Computed values

According to DFT-r2SCAN, Co2Sn3 (space group #15) has a shear elastic modulus of 45 GPa and a Young's modulus of elasticity of 116 GPa.

At the DFT-HSE06 level, AgAl3As2S2 (space group P-4m2) shows a hole Fermi surface complexity factor (HSE06) of 0.9, a hole mass m_h along the lowest-mass direction with the HSE06 hybrid functional of 0.70 m₀, a m_h* in the heaviest direction (HSE06) of 1.30 m₀, a smallest HSE06 direct gap between the top two valence bands near the band edge of 0.09 eV, an assured N_v*K* for holes (HSE06) of 0.9 and an assured valence-band density of states effective mass at the HSE06 level of 0.78 m₀.

According to r²SCAN+rVV10, CsGaSb2 (space group #67) has an E_f of -0.41 eV atom⁻¹.

At the r²SCAN+rVV10 level, a (10-10) slab of Ba10V6O25 (space group #174) shows a γ_surf of 0.74 J/m2.

At the DFT-r2SCAN level, Cu2SiS3 (space group #44) (non-spin-polarized) shows a volume of 17.4 A^3/atom.

According to DFT-r2SCAN, Ba7Zn2Bi (space group P1) has a crystallographic density D_x of 4.44 g/cm³, an E_compound − E_competing phases of 45 meV per atom, an energy of cohesion of 2.30 eV atom⁻¹ and a total density of states (TDOS) at E_F of 0.64 per eV per atom.

At the DFT-r2SCAN level, Cu4SiTe4 (space group #62) shows a volume of 24.0 A^3/atom.

According to r²SCAN+D4, Bi2Pt2AuTe4 (space group P-3m1) has a crystallographic density D_x of 10.84 g/cm³, an E_compound − E_competing phases of 46 meV per atom and a total density of states (TDOS) at E_F of 0.36 per eV per atom.